Ru(0001), with a quarter layer of O in hcp hollows (2×2), band of the rock of CH3 bonded to C (mixed with the wag of CH2 bonded to C and Zn; the 2nd highest in wavenumber of 4 such; 2 modes per cell) at the reacting site after the step ZnEt2 → ZnEt* + Et*, 1.0 nm² cell / r²SCAN+rVV10 (remark: the product may have lower forms) / contribution of the assigned motion to the band: 39 %
bare Mo(110), band of the umbrella of CH3 bonded to Mo and Si (mixed with the antisymmetric deformation of CH3 bonded to Mo and Si; 3 modes per cell) at the reacting site after the step SiMe3(NMe2) → SiMe3* + NMe2*, 1.1 nm² cell / r²SCAN+rVV10 (remark: the product may have lower forms) / contribution of the assigned motion to the band: 53 %